1. hexagonal RuCo3 [P-6m2], (11-20) surface plane, 5.1 Å slab: DFT (r2SCAN) density of states within about 0.2 eV of the Fermi level 1.123 states/eV per atom, spin polarisation near the Fermi level -21.42 %, largest spin moment on one atom 2.036 μB